DFT results

formula, system, method, remark, result
gas-phase reaction ReF5 → ReF4 + F, -, ωB97M(2)//PBE0-D3(BJ), -, bond dissociation enthalpy at 298 K 386.9 kJ/mol
gas-phase reaction Pd(iPrCp)2 → Pd(iPrCp) + iPrCp, -, PBE0-D3(BJ), not checked against measurements; a ground state's spin is unsure, bond dissociation enthalpy at 298 K 248.1 kJ/mol; reaction entropy at 298 K and 1 bar 216 J/(mol K)
gas-phase reaction Ti(CH2tBu)(NMe2)3 → Ti(NMe2)3 + CH2tBu, -, CCSD(T)//PBE0-D3(BJ), -, bond dissociation enthalpy at 298 K 274.2 kJ/mol
the gas-phase reaction InMe → In + Me, -, ωB97M-V//PBE0-D3(BJ) in PySCF, not checked against measurements; spin-orbit coupling is treated only roughly, bond dissociation enthalpy at 298 K 217.2 kJ/mol
gas-phase reaction Mg(iPr)Cl → MgCl + iPr, -, CCSD(T)//PBE0-D3(BJ), not checked against measurements, bond dissociation enthalpy at 298 K 217.9 kJ/mol
gas-phase reaction Cu(MeCp)2 → Cu(MeCp) + MeCp, -, ωB97M-V//PBE0-D3(BJ), not checked against measurements, bond dissociation enthalpy at 298 K 187.6 kJ/mol; Gibbs energy of reaction at 298 K and 1 bar 136 kJ/mol; Gibbs energy of reaction at 500 K and 1 bar 98 kJ/mol; Gibbs energy of reaction at 700 K and 1 bar 59 kJ/mol
the gas-phase reaction YCl3(OMe2) → YCl3 + Me2O, -, ωB97M-V//PBE0-D3(BJ), not checked against measurements, bond dissociation enthalpy at 298 K 137.3 kJ/mol; Gibbs energy of reaction at 298 K and 1 bar 96 kJ/mol; Gibbs energy of reaction at 500 K and 1 bar 65 kJ/mol; Gibbs energy of reaction at 700 K and 1 bar 35 kJ/mol
gas-phase reaction HfCl3(hmds) → HfCl3 + hmds, hmds: bis(trimethylsilyl)amido, ωB97M-V//PBE0-D3(BJ), not checked against measurements, bond dissociation enthalpy at 298 K 479.7 kJ/mol; Gibbs energy of reaction at 298 K and 1 bar 416 kJ/mol; Gibbs energy of reaction at 500 K and 1 bar 372 kJ/mol; Gibbs energy of reaction at 700 K and 1 bar 329 kJ/mol
gas-phase reaction W(CF3)F5 → WF5 + CF3, -, r2SCAN-D4//PBE0-D3(BJ), -, bond dissociation enthalpy at 298 K 189.4 kJ/mol
the gas-phase reaction CuCl(PMe3) → CuCl + PMe3, -, PBE0-D3(BJ), this method missed its lab check, bond dissociation enthalpy at 298 K 222.8 kJ/mol; reaction entropy at 298 K and 1 bar 149 J/(mol K)
gas-phase reaction SiMe3(acac) → SiMe3 + acac, acac: acetylacetonato, CCSD(T)//PBE0-D3(BJ), not checked against measurements, bond dissociation enthalpy at 298 K 409.9 kJ/mol
the gas-phase reaction Ir(C5Me5)(chd) → Ir(C5Me5) + chd, "chd: 1,3-cyclohexadiene", ωB97M(2)//PBE0-D3(BJ), not checked against measurements, bond dissociation enthalpy at 298 K 489.2 kJ/mol
gas-phase reaction GaMe(NMe2)2 → GaMe(NMe2) + NMe2, -, ωB97M(2)//PBE0-D3(BJ), not checked against measurements, bond dissociation enthalpy at 298 K 319.7 kJ/mol
gas-phase reaction Co(acac)(CO)2 → Co(CO)2 + acac, acac: acetylacetonato, ωB97M-V//PBE0-D3(BJ), not checked against measurements; a ground state's spin is unsure, bond dissociation enthalpy at 298 K 350.6 kJ/mol; Gibbs energy of reaction at 298 K and 1 bar 300 kJ/mol; Gibbs energy of reaction at 500 K and 1 bar 264 kJ/mol; Gibbs energy of reaction at 700 K and 1 bar 228 kJ/mol
gas-phase reaction CoCl2(py) → CoCl2 + pyridine, py: pyridine, CCSD(T)//PBE0-D3(BJ), the program warned about an electronic state, bond dissociation enthalpy at 298 K 131.0 kJ/mol
gas-phase reaction WF5(SH) → WF5 + SH, -, CCSD(T)//PBE0-D3(BJ), not checked against measurements, bond dissociation enthalpy at 298 K 229.4 kJ/mol